First-principles data

Compound  Symmetry  System  Functional  Remark  Formation energy [eV]
Zr2Fe  I4/mcm  neutral Fe vacancy, 24-atom cell, Zr-rich  r2SCAN  -  1.25
HfTiSi2O8  I-4m2  neutral Ti-on-Si antisite (site 2 of 2), 36-atom cell, from the pure elements  PBE  -  0.51
BiSb3Se3Te3  Cm  neutral Sb-on-Se antisite (next to 3 Sb), 30-atom cell, from the pure elements  PET-OMat-S+D3(BJ) (machine-learned potential)  -  0.66
trigonal Al3GaN4  P3m1, no. 156  neutral Ga interstitial, 32-atom supercell at +3% equibiaxial strain parallel to (0001), pure elements as reservoirs  r2SCAN  doubtful: it includes the strain energy of another functional's geometry  9.17
β-SiC  -  neutral antisite Si on the C sublattice, 54-atom simulation cell, Si-rich chemical potentials  PBE  doubtful: it includes the strain energy of another functional's geometry  4.50
monoclinic SnSi7  Pm, no. 6  neutral vacancy on the Si sublattice (site 5 of 14), 32-atom simulation cell, Sn-rich chemical potentials  WC  doubtful: it includes the strain energy of another functional's geometry  2.21
trigonal Si3GeSn2  P3m1, no. 156  neutral antisite Si on the Ge sublattice, 24-atom cell, μ_i = μ_i(pure element)  PBE  -  0.08
alpha-CaH2  -  neutral O interstitial, 48-atom simulation cell, H-rich chemical potentials  PBE  -  -3.58
hexagonal NbTaN2  P-6m2, no. 187  neutral B interstitial, 36-atom cell, μ_i = μ_i(pure element)  PBE  doubtful: it includes the strain energy of another functional's geometry  5.41
tetragonal WGeSi  I4mm, no. 107  neutral antisite Ge on the W sublattice, 27-atom cell, μ_i = μ_i(pure element)  PBEsol  -  3.95
trigonal Al3As2Sb  P3m1, no. 156  neutral Al interstitial, 48-atom cell, μ_i = μ_i(pure element)  PBE+D3(BJ)  doubtful: it includes the strain energy of another functional's geometry  2.10
cubic MoRe3O12  Im-3m, no. 229  neutral vacancy on the Re sublattice, 32-atom cell, μ_i = μ_i(pure element)  PBEsol  doubtful: it includes the strain energy of another functional's geometry  14.16
monoclinic Al6ZnSiN8  Pm, no. 6  neutral vacancy on the N sublattice (site 6 of 6), 32-atom cell, μ_i = μ_i(pure element)  MACE-MPA-0+D3(BJ) (machine-learned potential)  -  5.70
SnGeSb4Te8  P-1  neutral Sb vacancy (site 1 of 2), 28-atom cell, from the pure elements  PBEsol  -  0.60
monoclinic Sn2Pb3S3Se2  Cm, no. 8  neutral vacancy on the Pb sublattice (site 2 of 3), 30-atom cell, μ_i = μ_i(pure element)  r2SCAN  doubtful: it includes the strain energy of another functional's geometry  1.52
tetragonal TiLuSi  P4/nmm, no. 129  neutral antisite Si on the Ti sublattice, 24-atom cell, μ_i = μ_i(pure element)  r2SCAN  -  0.21
trigonal Hg2CdSeTe2  P3m1, no. 156  neutral Hg interstitial, 24-atom cell, μ_i = μ_i(pure element)  PBE  doubtful: it includes the strain energy of another functional's geometry  1.76
monoclinic ZrHf4N5  Cm, no. 8  neutral vacancy on the Hf sublattice (site 3 of 4), 30-atom cell, μ_i = μ_i(pure element)  SevenNet-0 (machine-learned potential)  -  2.17
rhombohedral GaAl3O6  R-3, no. 148  neutral vacancy on the Ga sublattice, 40-atom cell, μ_i = μ_i(pure element)  r²SCAN+rVV10  doubtful: it includes the strain energy of another functional's geometry  9.88
Hf2CN  R-3m  neutral N-on-C antisite, 28-atom cell, from the pure elements  r2SCAN  -  -1.50
Hf4SSe6Te  Pm  neutral Se vacancy (site 1 of 6), 24-atom cell, from the pure elements  PBE+D3(BJ)  -  3.80
monoclinic Si4GeSn3  Cm, no. 8  neutral vacancy on the Si sublattice (site 2 of 3), 32-atom cell, μ_i = μ_i(pure element)  PBE  -  1.35
monoclinic NbTa3S8  C2/m, no. 12  neutral antisite Nb on the Ta sublattice (site 1 of 2), 24-atom cell, μ_i = μ_i(pure element)  PET-MAD-S 1.6 (machine-learned potential)  doubtful: it includes the strain energy of another functional's geometry  -0.01
GeSi5N8  R-3m  neutral N vacancy (next to 4 Si), 28-atom cell, from the pure elements  MACE-MPA-0 (machine-learned potential)  -  5.29